Relaxed structures from a DFT study of Ga on Si's site near the interface of amorphous SiO2 on amorphous InGaZnO4

They can include metastable forms and reference structures, such as a clean host or a free molecule. Learned potentials proposed many of the starting structures, and made any amorphous part.

A periodic cell (Ga41In40O300Si69Zn40, charge +1), relaxed in HSE06:
490
Lattice="11 11 0 -11 11 0 0 0 26.3236" pbc="T T T"
Si 9.501 10.219 0.045
Si 2.788 7.861 0.12
O -3.507 9.931 0.135
Si -1.827 10.022 0.126
O -6.287 10.101 0.09
O -4.517 15.52 0.079
O 9.936 11.724 0.175
O -4.493 12.839 0.322
O 6.545 7.36 0.365
O 7.882 9.983 0.443
O -1.365 11.495 0.408
O 6.866 12.838 0.357
O 1.549 18.363 0.541
Zn -2.078 2.238 0.565
Ga 6.356 11.064 0.646
Zn -2.195 13.115 0.573
O 4.666 14.614 0.564
Zn 0.23 16.863 0.643
Zn 0.378 5.824 0.702
O -1.499 6.184 0.726
O 1.263 7.649 0.661
Ga -4.826 11.093 0.747
O 2.081 13.49 0.696
O 1.97 2.287 0.825
In 5.064 6.026 0.862
O -8.92 10.279 0.897
O 2.273 10.502 0.853
In 5.313 16.669 0.906
O -1.693 17.261 0.998
O -4.415 7.31 1.095
O -0.794 20.162 1.078
O 3.94 7.912 1.281
O -1.27 9.03 1.296
In -2.627 19.005 1.425
Ga 0.976 19.735 1.877
In -2.531 7.45 1.99
Zn 2.882 14.799 1.978
O -2.069 14.214 2.136
O -2.097 3.231 2.212
Ga 0.468 8.61 2.158
In 1.806 11.957 2.195
O 0.91 15.702 2.165
O 0.783 4.747 2.282
In -9.179 11.954 2.34
O 5.956 10.732 2.408
Zn 4.544 9.31 2.547
O -5.043 10.748 2.503
O 4.246 5.261 2.566
O 4.213 16.304 2.663
Zn -6.445 9.351 2.813
Zn 2.545 4.225 2.924
O -8.282 8.444 2.864
Ga -0.43 14.584 2.86
Ga -0.491 3.563 2.972
O -0.607 7.312 3.146
O 0.556 10.287 3.113
O -5.127 13.732 3.136
O 0.068 18.502 3.072
O 5.857 13.741 3.21
O 0.717 21.254 3.177
O 1.933 8.135 3.308
O 0.334 12.992 3.292
O 0.293 1.977 3.379
O 8.024 8.544 3.369
O 3.393 10.683 3.372
O -7.569 10.918 3.436
O 3.028 13.382 3.411
Zn 7.713 13.407 3.451
Zn -3.241 13.481 3.475
O -8.041 13.495 3.614
Zn 3.439 6.974 3.722
Ga -5.526 15.417 3.737
O -3.068 8.501 3.752
Zn 7.304 10.269 3.823
Ga 5.459 15.423 3.803
O -4.085 16.509 3.789
Zn 3.581 17.921 3.759
Zn -3.699 10.288 3.902
Zn 0.736 16.87 3.867
O -4.085 5.557 3.953
In 4.895 12.05 3.974
Zn 0.5 5.981 4.14
In -6.052 12.17 4.099
O 4.961 8.104 4.162
Ga -8.831 9.777 4.218
Ga 2.027 9.778 4.234
O -5.977 8.148 4.342
O -2.54 11.819 4.253
O 8.438 11.8 4.251
Zn 6.718 7.353 4.533
O -0.761 15.516 4.474
O -0.799 4.444 4.611
O 2.358 5.555 4.564
In -0.459 11.611 4.649
In -1.19 19.072 4.596
In -0.471 0.548 4.684
Zn -4.305 7.321 4.942
In -1.312 8.202 4.899
O 2.326 17.086 4.948
O 6.038 10.762 5.238
Ga 2.483 13.15 5.181
O -4.937 10.849 5.316
Ga -8.551 13.082 5.343
O 1.64 11.515 5.399
O -6.301 15.496 5.42
In -2.718 15.979 5.351
In -2.73 4.868 5.452
O -9.386 11.462 5.499
O -3.773 14.148 5.544
O 4.673 15.529 5.461
O 7.183 14.102 5.6
O -2.648 18.012 5.601
O -0.687 20.738 5.617
O -0.447 9.798 5.733
O -8.439 8.952 5.765
O 2.595 9.006 5.805
O -2.495 6.865 5.934
O 4.178 12.803 5.885
O 0.153 6.967 6.032
Zn 4.934 9.213 5.971
Zn -6.03 9.269 6.035
O -6.832 12.806 5.985
O 0.052 17.995 6.085
Ga 3.057 4.907 6.224
O 1.781 14.523 6.221
O -0.991 1.775 6.349
O -0.956 12.858 6.3
Zn -0.219 14.667 6.271
Ga 3.066 15.934 6.299
O 1.774 3.467 6.401
Zn -0.234 3.559 6.409
In 7.85 12.21 6.373
In -3.124 12.268 6.381
Ga 1.772 18.462 6.513
Ga 1.722 7.65 6.673
Ga -5.423 14.516 6.755
Ga 5.567 14.487 6.75
O -4.803 7.935 7.006
O 6.109 7.956 7.017
O -1.632 15.823 7.236
O -1.617 4.729 7.328
O 2.849 6.365 7.294
In -9.026 10.417 7.343
In 1.963 10.513 7.297
O -2.843 10.481 7.393
Ga -1.058 6.56 7.496
O 8.107 10.501 7.489
O 2.893 17.337 7.454
Zn -1.031 20.754 7.511
Zn -0.983 9.838 7.63
O -6.804 10.113 7.633
O 4.179 10.126 7.608
Ga 4.451 11.935 7.646
O -4.92 12.836 7.616
O 6.056 12.814 7.617
O -4.448 15.898 7.643
Ga -0.981 17.595 7.573
O -4.455 4.881 7.663
Ga -6.539 11.936 7.719
Ga -3.494 8.843 7.917
Ga 7.442 8.836 7.88
O -7.07 14.898 7.891
O 3.925 14.869 7.897
O -1.788 8.109 8.227
O -8.313 12.221 8.239
O 2.704 12.265 8.191
O -1.874 19.067 8.205
O 1.494 19.555 8.201
O 1.494 8.629 8.263
Zn -0.678 12.672 8.334
Zn -0.732 1.573 8.397
Ga 2.314 2.995 8.444
Zn -5.301 6.601 8.428
Zn 5.689 6.608 8.39
O -10.782 10.891 8.441
O -2.559 13.24 8.433
O 0.274 10.999 8.461
O 8.408 13.204 8.473
Ga 2.344 14.009 8.499
Ga -3.094 4.006 8.634
Ga -3.073 15.046 8.587
O 0.339 6.105 8.739
O 0.474 3.182 8.794
O 0.518 14.245 8.759
O 0.34 17.123 8.82
In 2.26 6.905 9.407
Ga -4.238 12.521 9.418
Ga 6.733 12.488 9.422
In 2.279 17.953 9.415
O -6.662 7.625 9.513
O 4.286 7.6 9.465
O 6.82 9.126 9.618
O -4.146 9.156 9.623
Ga -0.26 4.644 9.669
In 4.721 9.584 9.73
O -5.993 11.71 9.697
O 4.977 11.695 9.71
Ga -0.238 15.646 9.714
In -6.256 9.603 9.781
Zn -6.232 15.055 9.814
Zn 4.772 15.07 9.843
O -2.087 4.873 9.94
O -4.417 14.336 9.92
O 6.561 14.312 9.94
O -2.072 15.884 9.912
Zn 0.84 20.609 10.011
Zn 0.893 9.636 10.051
O -7.934 14.006 10.239
O 3.085 14.005 10.273
O -4.688 6.164 10.438
O -4.688 17.171 10.405
O 3.483 5.528 10.567
O 3.494 16.544 10.585
O -8.165 10.116 10.761
O 2.822 10.112 10.766
O -3.348 11.768 10.829
O 7.619 11.751 10.845
In -2.67 9.763 10.935
In 8.313 9.755 10.887
O -0.705 10.384 10.876
O 10.281 10.378 10.909
In -7.891 12.117 11.012
In 3.151 12.107 11.038
O 1.381 7.958 11.081
O 1.379 18.992 11.099
Ga -3.065 5.833 11.239
Ga -3.06 16.857 11.208
O 0.515 4.968 11.319
Ga -6.213 6.729 11.327
Ga 4.782 6.716 11.289
O -1.214 13.526 11.449
O 0.541 15.968 11.351
O -1.236 2.5 11.486
Zn 2.342 4.26 11.534
Zn 2.367 15.27 11.559
O -1.998 7.24 11.701
O -1.977 18.254 11.682
In 7.739 13.645 11.838
In -3.239 13.676 11.823
Ga -0.409 0.904 11.931
Ga -0.39 11.923 11.889
O 1.286 1.6 12.039
O 4.782 8.493 11.984
O 1.305 12.606 12.031
O -6.233 8.508 12.058
O -5.253 13.52 12.35
In 0.138 6.898 12.365
O 5.72 13.53 12.371
In 0.146 17.912 12.374
Zn -0.436 3.85 12.646
O -3.374 4.622 12.593
O -3.381 15.649 12.563
In -8.285 8.928 12.736
In 2.721 8.902 12.712
Zn -0.427 14.85 12.652
O -3.4 9.516 12.847
O 7.621 9.504 12.819
O 4.598 5.724 13.049
O 3.623 12.137 13.101
O -7.367 12.157 13.066
O 4.607 16.72 13.065
O 2.224 6.869 13.372
O -1.051 11.057 13.44
O 2.234 17.874 13.375
O 2.492 4.186 13.462
Zn -2.473 7.907 13.531
Ga -5.22 9.219 13.534
Ga 5.815 9.182 13.451
O 9.959 11.044 13.5
Si 5.141 12.542 13.548
Si -5.856 12.56 13.536
O 2.503 15.184 13.489
Zn -2.445 18.909 13.518
O 5.963 11.142 13.622
O -0.655 5.497 13.727
O -0.581 8.39 13.685
O 1.391 10.117 13.726
O -5.037 11.16 13.669
O -0.717 16.505 13.683
O -0.561 19.391 13.749
O -9.59 10.133 13.775
Zn -3.064 11.232 13.849
Si 3.157 5.64 13.883
Zn 7.938 11.192 13.865
In -5.013 15.242 13.887
In 5.987 15.224 13.911
Si 3.163 16.644 13.892
In 1.951 2.091 14.034
O -2.723 13.144 14.046
Si -0.136 9.873 14.139
In 1.948 13.077 14.055
O 8.259 13.104 14.053
O -0.105 2.699 14.168
O -0.092 13.697 14.158
Si -0.112 20.876 14.204
O 6.709 7.739 14.348
O -4.328 7.766 14.386
O 4.172 9.167 14.435
O -6.869 9.27 14.539
O 5.139 13.534 14.794
O -5.848 13.561 14.774
Si -1.493 2.57 15.003
Si -1.469 13.569 15.01
Si -1.196 5.471 15.248
Si -1.174 16.49 15.232
O -2.314 6.66 15.391
O -2.298 17.658 15.434
O -4.609 5.32 15.527
O 3.475 5.68 15.466
O -4.584 16.31 15.514
O 3.484 16.694 15.471
O -1.874 4.044 15.564
Si -3.958 6.746 15.606
O -1.79 15.046 15.609
Si -3.944 17.74 15.595
O -0.596 10.003 15.702
O -0.511 21.053 15.783
Si 4.169 9.674 15.983
O 2.031 12.993 16.049
O -8.825 13.058 16.003
Si -6.875 9.75 16.103
O 0.107 16.823 16.142
O 5.513 10.544 16.197
O -1.197 12.533 16.21
O -1.195 1.594 16.251
O 0.004 5.723 16.279
O 2.882 10.552 16.3
O -5.559 10.664 16.315
O -3.052 10.831 16.448
O 8.001 10.806 16.402
O -8.17 10.583 16.558
Si -1.435 11.001 16.648
Si 9.6 11.056 16.68
Si 3.649 5.158 16.995
O -4.281 7.431 17.025
O 6.689 7.441 16.998
O 4.252 8.473 17.041
O -6.547 14.783 17.026
O 4.434 14.769 17.033
Si 3.661 16.162 16.992
O -6.698 8.51 17.106
Si 2.565 11.928 17.102
Si 6.598 11.211 17.162
Si -8.453 12.067 17.185
Si -4.418 11.249 17.268
O 6.383 12.808 17.294
O -4.632 12.84 17.472
O 2.158 4.997 17.613
O 2.164 16.005 17.603
Si 0.67 16.615 17.627
Si 0.641 5.517 17.733
Si 5.305 7.538 17.828
Si -5.662 7.536 17.861
O 3.889 12.404 17.919
Si 5.035 13.539 17.856
O 4.528 17.15 17.937
O 4.513 6.147 17.953
Si -5.977 13.626 17.971
O -7.157 12.52 18.073
O -1.003 10.704 18.167
O 9.951 10.869 18.233
O -9.668 11.973 18.247
O 1.508 11.524 18.254
O 0.703 18.075 18.335
O -0.338 15.654 18.449
O 0.614 6.964 18.451
O -0.244 4.509 18.643
O 6.55 10.588 18.646
O -4.381 10.557 18.729
O -0.503 13.068 18.902
Si 0.091 11.588 18.981
Si 0.017 0.723 19.114
O -5.16 8.098 19.304
O 5.769 8.152 19.257
O 5.434 14.096 19.335
O -5.587 14.324 19.394
O -0.728 2.092 19.541
Si -0.522 14.508 19.561
O 2.761 19.208 19.609
O 2.63 8.16 19.65
Si 5.906 9.683 19.804
Si 1.376 18.383 19.758
Si 1.201 7.429 19.861
Si -4.971 9.611 19.886
Si -0.46 3.613 19.961
O 4.381 10.09 20.204
O -6.47 10.024 20.346
O 3.185 4.255 20.383
O -10.61 10.925 20.45
O -1.884 14.634 20.408
O 0.243 11.094 20.51
O 3.176 14.705 20.511
O 1.726 16.977 20.457
O 0.203 8.481 20.569
O 0.653 14.582 20.648
Si 4.777 14.814 20.602
Si -6.264 14.998 20.686
O 5.094 16.4 20.735
O 0.414 19.297 20.683
Si 3.397 8.972 20.824
O 0.815 3.656 20.946
O -1.731 4.167 20.854
O 1.389 6.182 20.867
Si -7.5 8.909 20.872
Si 1.884 15.496 21.044
O 6.783 9.849 21.134
O 5.322 5.431 21.166
O -4.095 9.721 21.233
Si 1.954 4.736 21.297
Si 0.649 9.807 21.389
Si 0.811 20.709 21.395
O 4.242 7.891 21.687
O -8.611 9.693 21.733
O 2.244 9.713 21.696
O -6.838 7.729 21.774
O -6.088 13.962 21.915
Si -5.995 6.381 22.008
O 5.295 14.125 21.958
Si -2.145 14.912 21.965
Si 5.264 6.718 22.132
O 6.801 7.282 22.123
O -2.239 16.519 22.08
O -4.456 6.799 22.275
O -3.499 14.139 22.347
Si -1.995 4.072 22.433
Si 6.974 10.439 22.628
O 1.923 15.663 22.64
Si -4.174 10.348 22.744
O -4.851 11.819 22.711
O 6.321 11.904 22.731
O -1.767 19.058 22.744
O 2.421 4.816 22.834
O -2.105 8.088 22.847
O -0.116 9.839 22.802
O 8.576 10.621 22.82
Si -4.861 13.415 22.785
O 7.797 14.095 22.82
Si -2.79 17.831 22.776
O 0.09 20.875 22.813
Si 6.303 13.468 23.003
O -0.971 14.484 22.992
O -0.614 3.687 23.17
O -2.347 5.507 23.191
Si -3.174 6.951 23.189
O -2.619 10.637 23.156
O 4.355 16.549 23.273
Si -1.374 20.516 23.332
Si -1.531 9.496 23.461
O 4.94 6.44 23.708
O -4.874 9.358 23.789
O 6.381 9.571 23.833
Si 2.913 16.002 23.844
O -5.129 13.885 24.314
O -3.15 17.538 24.346
Ga 2.603 5.2 24.535
O 5.793 13.794 24.504
Si -0.622 14.534 24.572
O 0.999 2.376 24.666
Si -0.028 3.624 24.66
In 6.149 7.82 24.704
O 2.296 17.251 24.674
O -3.592 6.978 24.758
O 2.932 14.654 24.753
O 0.571 13.485 24.857
O -1.331 20.497 24.932
O 2.733 11.914 24.994
O -8.222 8.936 25.093
O -1.342 9.35 25.053
O 3.319 3.382 25.204
O 0.835 4.946 25.183
O -8.003 11.693 25.212
O -0.359 15.999 25.23
O 3.014 9.025 25.32
O -2.075 14.205 25.32
Si 2.108 13.38 25.395
O -1.331 3.592 25.619
In -2.497 5.354 25.551
In -4.936 8.416 25.617
Si -8.753 13.06 25.621
Si 2.697 18.42 25.703
O 3.242 6.34 25.83
In -2.545 16.223 25.829
Si 3.215 10.607 25.876
Si -5.13 14.112 25.869
Si -7.892 10.254 25.982
O -6.738 7.131 26.137
O 4.797 10.723 26.144
Si 5.964 14.088 26.082
O -4.148 4.462 26.272
O -6.751 14.468 26.291

A periodic cell (Ga41In40O300Si69Zn40, net moment 1 μB), relaxed in HSE06:
490
Lattice="11 11 0 -11 11 0 0 0 26.3236" pbc="T T T"
Si 2.784 7.833 0.075
O -3.461 9.918 0.141
Si -1.781 10.002 0.112
O -6.259 10.138 0.083
Si 9.51 10.238 0.091
O -4.549 15.518 0.051
O 6.558 7.349 0.392
O 7.882 9.972 0.429
O -1.271 11.461 0.389
O 9.936 11.724 0.37
O -4.245 12.796 0.39
O 6.852 12.846 0.363
O -6.558 13.975 0.483
O 1.552 18.367 0.526
Zn -2.11 2.247 0.622
O 1.258 7.636 0.624
Ga 6.36 11.06 0.637
Zn -2.15 13.065 0.555
O 4.655 14.615 0.582
Zn 0.234 16.849 0.63
Zn 0.37 5.822 0.711
O 2.081 13.489 0.695
In 5.05 6.008 0.829
O -1.512 6.139 0.759
O 2.285 10.506 0.838
Ga -4.773 11.085 0.765
O 1.944 2.385 0.88
O -8.904 10.277 0.908
In 5.307 16.687 0.908
O -1.692 17.226 0.994
O -4.41 7.32 1.088
O -0.791 20.12 1.062
O 3.952 7.902 1.223
O -1.24 8.999 1.28
In -2.617 18.977 1.416
Ga 0.971 19.7 1.878
In -2.519 7.443 1.99
Zn 2.892 14.795 1.975
Ga 0.491 8.61 2.133
O -2.04 14.191 2.12
Zn 2.651 3.826 2.192
In 1.808 11.952 2.186
O 0.92 15.699 2.165
O -2.066 3.256 2.262
O 0.873 4.74 2.299
In -9.207 11.897 2.308
O 5.955 10.733 2.395
O 4.132 5.218 2.513
Zn 4.522 9.308 2.501
O -5.038 10.715 2.511
O 4.22 16.308 2.668
Zn -6.447 9.326 2.806
O -8.289 8.415 2.865
Ga -0.419 14.576 2.855
Ga -0.437 3.565 2.988
O -0.553 7.289 3.139
O 0.561 10.289 3.103
O -5.136 13.719 3.129
O 0.057 18.481 3.072
O 1.993 8.177 3.215
O 5.876 13.741 3.215
O 0.702 21.221 3.174
O 8.039 8.553 3.35
O 3.399 10.696 3.348
O 0.362 12.998 3.317
O 0.325 1.966 3.392
O -7.574 10.88 3.428
O 3.037 13.383 3.404
Zn -3.25 13.476 3.427
Zn 7.734 13.426 3.486
O -8.005 13.472 3.544
Zn 3.446 6.951 3.663
O -3.04 8.494 3.736
Ga -5.617 15.395 3.698
O -4.157 16.477 3.749
Zn 7.297 10.27 3.809
Ga 5.47 15.423 3.8
Zn 3.582 17.906 3.774
O -4.07 5.549 3.93
Zn -3.682 10.274 3.9
Zn 0.731 16.857 3.867
In 4.897 12.051 3.955
Zn 0.603 5.945 4.081
O 4.973 8.105 4.101
In -6.061 12.144 4.076
Ga -8.838 9.756 4.211
Ga 2.046 9.773 4.214
O -2.544 11.825 4.229
O -5.974 8.136 4.348
O 8.442 11.794 4.26
Zn 6.71 7.34 4.453
O -0.777 15.51 4.466
O -0.745 4.463 4.614
In -0.462 11.594 4.633
In -1.197 19.069 4.593
In -0.468 0.547 4.693
O 2.332 6.01 4.942
Zn -4.294 7.318 4.926
In -1.281 8.15 4.895
O 2.316 17.074 4.955
O 6.034 10.762 5.227
Ga 2.466 13.129 5.164
O -4.926 10.844 5.311
Ga -8.556 13.114 5.269
In -2.751 15.966 5.311
In -2.692 4.884 5.429
O 1.644 11.483 5.393
O -6.345 15.475 5.399
O -9.38 11.479 5.479
O -3.79 14.139 5.543
O 4.677 15.537 5.459
O -2.681 17.993 5.547
O 7.205 14.121 5.608
O -0.67 20.728 5.619
O -0.484 9.794 5.706
O -8.462 8.94 5.764
O 2.63 8.975 5.771
O -2.542 6.877 5.923
Zn 4.929 9.197 5.934
O 4.17 12.802 5.862
Zn -6.019 9.267 6.034
O -6.848 12.8 5.955
O 0.112 6.982 6.096
O 0.035 17.985 6.085
O 1.769 14.504 6.214
O -0.992 1.789 6.346
Ga 3.081 4.915 6.297
O -0.965 12.841 6.287
Zn -0.24 14.652 6.256
Ga 3.06 15.916 6.3
O 1.782 3.486 6.356
Zn -0.222 3.576 6.425
In -3.133 12.249 6.359
In 7.845 12.21 6.373
Ga 1.83 7.494 6.532
Ga 1.757 18.448 6.515
Ga -5.425 14.494 6.718
Ga 5.575 14.499 6.746
O -4.821 7.943 7.026
O 6.088 7.955 7.018
O -1.663 15.816 7.214
O -1.627 4.745 7.333
In -9.044 10.417 7.319
In 1.968 10.439 7.28
O -2.839 10.481 7.406
O 2.928 6.332 7.45
Ga -1.031 6.571 7.548
O 8.106 10.49 7.473
O 2.875 17.321 7.457
Zn -1.039 20.732 7.508
Zn -0.976 9.799 7.602
O -6.819 10.114 7.618
O 4.196 10.121 7.593
Ga 4.435 11.934 7.599
O -4.931 12.816 7.598
O 6.044 12.815 7.604
O -4.484 15.887 7.635
Ga -0.994 17.571 7.572
O -4.476 4.884 7.684
Ga -6.56 11.941 7.694
Ga -3.501 8.847 7.919
Ga 7.425 8.831 7.873
O -7.066 14.845 7.887
O 3.908 14.85 7.881
O 1.497 8.575 8.194
O -8.329 12.207 8.238
O 2.689 12.234 8.162
O -1.893 19.047 8.182
O 1.488 19.552 8.202
O -1.809 8.103 8.258
Zn -0.692 12.637 8.311
Zn -0.743 1.564 8.382
Ga 2.309 2.977 8.448
Zn -5.301 6.609 8.44
Zn 5.635 6.605 8.37
O -10.796 10.882 8.431
O 0.273 10.967 8.447
O -2.57 13.236 8.418
O 8.397 13.205 8.468
Ga 2.323 13.977 8.471
Ga -3.093 4.013 8.624
Ga -3.088 15.044 8.563
O 0.498 14.221 8.747
O 0.468 3.178 8.774
O 0.328 6.091 8.79
O 0.328 17.104 8.817
In 2.253 6.934 9.408
Ga -4.247 12.517 9.397
Ga 6.712 12.499 9.416
In 2.269 17.944 9.415
O -6.676 7.626 9.522
O 4.298 7.621 9.506
O 6.824 9.144 9.614
O -4.163 9.165 9.623
Ga -0.261 4.621 9.694
In 4.722 9.602 9.712
O -6.007 11.713 9.69
O 4.967 11.706 9.709
Ga -0.247 15.622 9.71
In -6.271 9.608 9.759
Zn -6.236 15.062 9.802
Zn 4.752 15.061 9.817
O -4.425 14.33 9.911
O 6.548 14.319 9.936
O -2.08 15.873 9.898
O -2.091 4.847 9.958
Zn 0.887 9.627 10.009
Zn 0.843 20.61 10.005
O -7.946 14.005 10.241
O 3.062 13.997 10.251
O -4.681 6.187 10.446
O -4.684 17.172 10.404
O 3.498 5.531 10.57
O 3.499 16.536 10.584
O -8.169 10.117 10.768
O 2.818 10.11 10.756
O -3.355 11.773 10.815
O 7.613 11.768 10.836
In -2.674 9.771 10.916
In 8.309 9.781 10.879
O -0.705 10.38 10.873
O 10.283 10.382 10.91
In -7.879 12.118 11.019
In 3.147 12.104 11.027
O 1.374 7.971 11.09
O 1.375 18.987 11.097
Ga -3.062 5.837 11.241
Ga -3.059 16.853 11.196
O 0.52 4.955 11.338
Ga -6.215 6.73 11.329
Ga 4.79 6.73 11.287
O 0.534 15.96 11.345
O -1.214 13.522 11.449
O -1.228 2.498 11.492
Zn 2.359 4.277 11.538
Zn 2.361 15.262 11.548
O -1.988 7.236 11.704
O -1.97 18.241 11.684
In -3.244 13.68 11.799
In 7.742 13.659 11.824
Ga -0.4 0.902 11.939
Ga -0.389 11.917 11.882
O 4.781 8.499 12.007
O 1.305 12.602 12.029
O 1.295 1.591 12.051
O -6.239 8.503 12.072
In 0.142 6.896 12.369
O -5.248 13.525 12.356
O 5.728 13.538 12.377
In 0.142 17.91 12.372
O -3.375 4.627 12.596
O -3.368 15.646 12.558
Zn -0.434 3.849 12.658
In -8.284 8.926 12.737
In 2.721 8.908 12.709
Zn -0.435 14.849 12.652
O -3.401 9.52 12.831
O 7.621 9.514 12.81
O 4.608 5.731 13.06
O 3.629 12.142 13.09
O -7.357 12.163 13.075
O 4.605 16.724 13.072
O 2.232 6.872 13.384
O -1.045 11.057 13.44
O 2.231 17.874 13.375
O 2.503 4.192 13.467
Zn -2.468 7.918 13.523
Ga -5.216 9.223 13.535
Ga 5.812 9.195 13.459
O 9.967 11.043 13.508
Si 5.143 12.549 13.548
Si -5.846 12.567 13.546
O 2.502 15.184 13.479
Zn -2.448 18.917 13.506
O 5.97 11.152 13.63
O -0.665 5.501 13.728
O -0.578 8.391 13.694
O 1.396 10.118 13.738
O -5.029 11.165 13.675
O -0.702 16.503 13.692
O -9.586 10.12 13.79
Zn -3.057 11.238 13.829
O -0.565 19.391 13.754
Si 3.17 5.644 13.895
Zn 7.944 11.199 13.86
In -5 15.249 13.885
In 5.987 15.229 13.911
Si 3.158 16.642 13.892
In 1.964 2.107 14.036
O -2.717 13.144 14.045
In 1.951 13.078 14.045
Si -0.133 9.874 14.145
O 8.269 13.107 14.051
O -0.096 2.704 14.178
O -0.088 13.7 14.158
Si -0.11 20.872 14.214
O -4.307 7.779 14.395
O 6.717 7.761 14.358
O 4.169 9.195 14.447
O -6.854 9.279 14.553
O 5.133 13.541 14.796
O -5.834 13.57 14.783
Si -1.488 2.573 15.005
Si -1.465 13.57 15.009
Si -1.173 16.49 15.236
Si -1.193 5.471 15.253
O -2.304 6.66 15.417
O -2.293 17.661 15.431
O -4.609 5.331 15.524
O 3.487 5.667 15.48
O -4.582 16.324 15.512
O 3.465 16.69 15.476
O -1.876 4.045 15.567
Si -3.948 6.752 15.613
O -1.793 15.047 15.608
Si -3.937 17.752 15.597
O -0.598 10.009 15.707
O -0.512 21.054 15.794
Si 4.168 9.697 15.994
O 2.056 13.012 16.037
O -8.78 13.09 16
Si -6.86 9.773 16.112
O 5.507 10.577 16.208
O -1.181 12.541 16.214
O 0.098 16.819 16.161
O -1.186 1.601 16.253
O 0.028 5.701 16.265
O 2.874 10.56 16.336
O -5.55 10.696 16.327
O 8.004 10.823 16.407
O -3.045 10.852 16.471
O -8.157 10.606 16.559
Si -1.427 11.012 16.658
Si 9.604 11.066 16.688
Si 3.666 5.163 17.016
O -4.282 7.432 17.033
O 6.703 7.447 17.004
O 4.27 8.488 17.04
O 4.432 14.787 17.049
Si 3.646 16.172 17.001
O -6.683 8.54 17.125
Si 2.568 11.956 17.108
O -6.515 14.797 17.083
Si 6.603 11.237 17.165
Si -8.434 12.093 17.184
Si -4.41 11.266 17.29
O 6.39 12.835 17.297
O -4.624 12.852 17.53
O 2.173 5.001 17.632
O 2.151 16.014 17.623
Si 0.654 16.622 17.649
Si 0.662 5.548 17.727
Si 5.318 7.557 17.833
Si -5.661 7.546 17.871
O 3.897 12.419 17.924
Si 5.039 13.556 17.866
O 4.512 17.17 17.939
O 4.521 6.17 17.964
Si -5.97 13.636 18.037
O -7.154 12.53 18.102
O -0.985 10.719 18.175
O 9.955 10.898 18.245
O -9.672 12.005 18.218
O 1.496 11.608 18.262
O 0.693 18.089 18.342
O 0.658 7.035 18.364
O -0.36 15.672 18.482
O 6.568 10.618 18.649
O -0.239 4.582 18.67
O -4.371 10.548 18.738
O -0.567 13.09 18.938
Si 0.082 11.63 18.996
Si 0.029 0.766 19.107
O -5.15 8.094 19.317
O 5.79 8.181 19.254
O 5.434 14.101 19.351
O -0.704 2.144 19.526
O -5.598 14.307 19.478
O 2.671 8.202 19.626
Si -0.563 14.531 19.6
O 2.764 19.197 19.621
Si 1.229 7.485 19.789
Si 5.93 9.709 19.807
Si 1.358 18.407 19.767
Si -4.96 9.609 19.898
Si -0.45 3.661 19.975
O 4.409 10.124 20.21
O -6.462 10.019 20.346
O -10.57 10.98 20.441
O 3.196 4.271 20.451
O 0.23 8.534 20.501
O 0.262 11.137 20.521
O -1.922 14.663 20.459
O 3.151 14.754 20.453
O 1.665 17.005 20.489
Si 4.749 14.821 20.604
O 0.632 14.593 20.668
O 0.405 19.355 20.666
O 1.378 6.21 20.751
Si 3.429 8.995 20.821
Si -6.256 15.017 20.768
O 5.105 16.397 20.752
O -1.736 4.181 20.864
Si -7.49 8.905 20.878
O 0.81 3.709 20.973
Si 1.865 15.516 21.044
O 6.817 9.872 21.129
O 5.344 5.461 21.198
O -4.085 9.73 21.242
Si 1.943 4.808 21.303
Si 0.673 9.829 21.37
Si 0.828 20.756 21.386
O 4.286 7.923 21.678
O -8.597 9.699 21.731
O 2.265 9.73 21.683
O -6.823 7.729 21.782
Si -5.975 6.384 22.021
O -6.08 14.023 22.032
O 5.197 14.109 21.975
Si -2.147 14.96 22.023
O 6.863 7.308 22.1
O -2.159 16.573 22.13
Si 5.317 6.763 22.151
O -4.435 6.8 22.278
Si -2.012 4.06 22.441
O -3.518 14.258 22.485
Si 7.004 10.475 22.619
O 1.96 15.657 22.638
Si -4.147 10.379 22.747
O -4.785 11.865 22.686
O 6.307 11.92 22.711
O 2.343 5.035 22.828
O -2.085 8.084 22.823
O -0.092 9.825 22.782
O 8.604 10.695 22.798
O 7.72 14.146 22.784
Si -2.745 17.886 22.801
O -1.738 19.13 22.781
O 0.115 20.942 22.802
Si -4.857 13.452 22.899
Si 6.251 13.481 22.999
O -0.95 14.488 22.999
O -0.668 3.59 23.191
O -2.32 5.506 23.204
Si -3.147 6.949 23.187
O -2.585 10.636 23.152
O 4.382 16.558 23.292
Si -1.347 20.601 23.338
Si -1.505 9.485 23.446
O 5.022 6.52 23.728
O -4.86 9.402 23.796
O 6.45 9.604 23.837
Si 2.931 16.02 23.851
O -3.101 17.597 24.373
O -5.141 13.762 24.46
O 5.764 13.784 24.512
Ga 2.528 5.085 24.579
Si -0.59 14.546 24.576
O 2.314 17.291 24.648
Si -0.106 3.55 24.701
In 6.194 7.876 24.746
O 0.89 2.296 24.807
O -3.569 6.997 24.755
O 0.598 13.486 24.843
O 2.94 14.681 24.774
O -1.282 20.637 24.933
O -1.315 9.322 25.036
O 2.768 11.926 24.992
O 3.205 3.446 25.119
O -8.206 8.977 25.102
O 0.72 4.905 25.203
O -0.324 16.013 25.218
O 2.997 9.023 25.295
O -8.019 11.758 25.281
O -2.03 14.211 25.333
Si 2.127 13.386 25.395
O -1.443 3.546 25.615
In -2.507 5.356 25.557
In -4.92 8.437 25.613
Si -8.706 13.19 25.629
Si 2.705 18.453 25.693
O 3.215 6.308 25.811
In -2.566 16.204 25.822
Si 3.223 10.595 25.861
Si -7.874 10.305 25.987
Si -5.112 14.015 26.027
O -6.733 7.155 26.135
O 4.813 10.679 26.124
Si 5.946 14.095 26.087
O -4.18 4.479 26.257
